Simulation summary

transition-state theory on HSE06-D3(BJ)//r²SCAN+rVV10 with a ωB97M-V cluster correction run on low-cristobalite SiO2(101) carrying 4.9 single (Q³) SiOH groups per 100 Å², reaction O-H* + TiI4 → O-TiI3* + HI (first ligand exchange), 1.63 nm² surface cell (remark: r2SCAN+rVV10 missed its lab check on barriers) finished: log10 of the reaction rate per free site (s⁻¹) from the gas phase at 1 Torr and 100 °C = 2.5, log10 of the reaction rate per free site (s⁻¹) from the gas phase at 1 Torr and 200 °C = 1.8, log10 of the reaction rate per free site (s⁻¹) from the gas phase at 1 Torr and 300 °C = 1.3, log10 of the reaction rate per free site (s⁻¹) from the gas phase at 1 Torr and 400 °C = 1.0, log10 k for the surface reaction of the adsorbed reactant (k in s⁻¹, 100 °C) = 3.3, log10 k for the surface reaction of the adsorbed reactant (k in s⁻¹, 200 °C) = 5.2
transition-state theory on HSE06-D3(BJ)//r²SCAN+rVV10 with a ωB97M-V cluster correction run on Si(111) covered with adsorbed chlorine, reaction SiH3(g) + Cl* → SiH3Cl(g) (abstraction by a radical) at a surface Si atom, 1.15 nm² surface cell (remark: r2SCAN+rVV10 missed its lab check on barriers; a barrierless path may exist) finished: log10 of the reaction rate per free site (s⁻¹) from the gas phase at 1 Torr and 400 °C = 2.7, log10 of the reaction rate per free site (s⁻¹) from the gas phase at 1 Torr and 600 °C = 3.1, log10 of the reaction rate per free site (s⁻¹) from the gas phase at 1 Torr and 800 °C = 3.4, log10 of the reaction rate per free site (s⁻¹) from the gas phase at 1 Torr and 1000 °C = 3.6
transition-state theory on r²SCAN+rVV10 run on Cl/Si0.5Ge0.5(100)-(2×1) at a coverage of one Cl on each dimer atom, etch step (*Ge)2SiCl2 + HCl(g) → (*Ge)SiCl3 + *GeH (HCl breaking the Si-Ge back bond; once the site has reacted with 1 HCl), fourfold-coordinated Si, initially 2.05/2.07 Å from its Cl neighbors and 2.40/2.41 Å from its Ge neighbors, 2.41 Å bond dissociates, 1.22 nm² simulation cell (remark: this method missed its lab check on barriers; includes the strain of a crowded layer; one random arrangement of the alloy) finished: log10 of the reaction rate per free site in s⁻¹ from the gas phase at 1 Torr and 25 °C = -20.4, log10 of the reaction rate per free site in s⁻¹ from the gas phase at 1 Torr and 250 °C = -10.6, log10 of the reaction rate per free site in s⁻¹ from the gas phase at 1 Torr and 600 °C = -5.3, log₁₀ of the surface reaction rate constant k (s⁻¹) from the adsorbed state at 25 °C = -14.7, log₁₀ of the surface reaction rate constant k (s⁻¹) from the adsorbed state at 250 °C = -4.0